DFT results

At the r2SCAN+rVV10 level, the reaction AlBr2* + F* + HBr(g) → AlBr3* + HF(g) at a top Al atom (originally bonded to 3 F and 3 O) on fluorinated α-Al₂O₃(0001) with 10.2×10¹⁴ F/cm² (in a rebuilt form of the surface, 1.37 nm² cell) (remark: not checked against measurements; a state may be metastable; the starting site has a lower form; the surface has many rebuilt forms, and lower ones may exist) shows a ΔE_uptake of the ligand of 0.48 eV.

At the RPBE//r2SCAN+rVV10 level, the reaction Al(HCOO)2* + F* + HCOOH(g) → Al(HCOO)3* + HF(g) at a top Al atom (originally bonded to 5 F) on alpha-AlF₃ (011̄2), 5-fold coordinated site (1.92 nm² cell) (remark: not checked against measurements; a state may be metastable) shows a ΔE_uptake of the ligand of 0.94 eV.

According to r2SCAN+rVV10, the reaction Hf(C2H5)2* + Cl* + C2H6(g) → Hf(C2H5)3* + HCl(g) at a top Hf atom (originally bonded to 4 O and 3 Cl) on chlorinated monoclinic HfO2(-111), with 9.2 Cl per nm² (1.31 nm² cell) (remark: not checked against measurements; includes the strain of a crowded layer; may include a rearrangement of the surface) has a ΔE_uptake of the ligand of 2.64 eV.